Calculated properties

Calculations on Nb2O5 (space group P41212) with the study of doping limits (r²SCAN, against HSE06's band edges) yield a p-type doping limit above the VBM of 1.64 eV.

With r²SCAN, we obtain for the (100) surface of SrLaPrCo2ThO8 (space group P4mm) an E_surf of 1.06 J/m^2.

With HSE, we obtain for MgRe2N4 (space group Pnnm) a theoretical minimum direct band gap of 2.64 eV and a theoretical band-gap energy (incl. SOC) of 0.82 eV.

With G₀W₀@r²SCAN (with r²SCAN's spin-orbit coupling added), we obtain for Na2HfTe3 (space group C2/c) a theoretical E_g^dir (G0W0+SOC) of 2.08 eV and a theoretical difference between the direct and fundamental band gaps (G0W0+SOC) of 0.35 eV.

With HSE06+D3, we obtain for monoclinic BaLaAsO (space group P21/c) a theoretical minimum direct band gap of 1.85 eV, a theoretical band-gap energy (incl. SOC) of 1.73 eV, a volumetric mass density of 6.00 g/cm3 and an energy relative to competing phases of 95 meV/atom.

Calculations on tetragonal barium dioxide (space group I4/mmm) with HSE yield a magnetic moment per atom of 0.00 μ_B/atom.

With r²SCAN+rVV10, we obtain for CuIrTe2 (space group Pnnm) a G-modulus of 41 GPa and a tensile modulus of 110 GPa.

With r²SCAN+rVV10, we obtain for orthorhombic WMoTe4 (space group Pmmn) a formation energy from the elements of -0.20 eV/atom.